r²SCAN with half a core hole run on amorphous InGaZnO4, O atom (neighbours Zn at 1.85 Å (which has 4 O), In at 2.01 Å (5 O), In at 2.08 Å (5 O)), defect-free, quenched sample 4, 1 eV broadening, energy scale calibrated to ZnO's measured peak (remark: such values missed their lab check; a learned potential made the glass) finished: E_onset (O K-edge, σ = 0.25 Mb) = 531.53 eV, normalized first moment of the O K-edge XAS spectrum over 528–548 eV = 538.96 eV, 1st peak energy in O K-XANES (of 4 peaks) = 534.7 eV, O K-edge XAS peak position (peak 2 of 4) = 537.4 eV, hν at O K-edge XAS peak 3 of 4 = 542.8 eV, X-ray absorption peak energy Ep (O K edge, 4th of 4 peaks) = 547.2 eV